First-principles data

compound  case  theory  remark  segregation energy from a substitutional site in bulk Mo (negative if bound) (most stable site) [eV]
Y at the Σ17 (530)[001] symmetric tilt boundary in bcc Mo  1 solute atom per 0.87 nm²  r2SCAN  this method missed its lab check  -1.41